DFT results

Compound, Space group, Theory, Remark, Total magnetic moment per atom [μB/atom]
NiB₈, "C2/m, #12", r2SCAN meta-GGA, -, 0.00
Cu2ZnRuO4, C2/c, r2SCAN meta-GGA, the magnetic order is undecided, 0.00
cubic perovskite barium zirconium oxide, -, r2SCAN meta-GGA, -, 0.00
aluminum(I) fluoride (AlF), "P4/nmm, #129", r2SCAN meta-GGA, -, 0.00
Cu₅O₄, "P-1, #2", HSE06 hybrid DFT, -, 0.00
RbGdRuH₆, "F-43m, #216", r2SCAN meta-GGA, -, 0.78
Sr2SnC3, P-1, r²SCAN+rVV10, -, 0.00
sodium beryllate (Na₂BeO₂), "I-42d, #122", r2SCAN meta-GGA, -, 0.00
ScWAs₃, "Cm, #8", r²SCAN+rVV10, the magnetic order is undecided, 0.00
HfWOs2, Fm-3m, r2SCAN meta-GGA, -, 0.00
Co₄B₂H, "I-42m, #121", r2SCAN meta-GGA, the magnetic order is undecided, 0.00
Zn3RuO5, Pnma, r2SCAN meta-GGA, -, 0.00
BAsO3Se, P31, r²SCAN+rVV10, -, 0.00
La₂FeTe₄, "P2₁/m, #11", r²SCAN+rVV10, the magnetic order is undecided, 0.42
MnSnVO6, P21/c, r²SCAN+U, the magnetic order is undecided, 0.44
CrAuAl₂, "P-3m1, #164", r2SCAN meta-GGA, the magnetic order is undecided, 0.00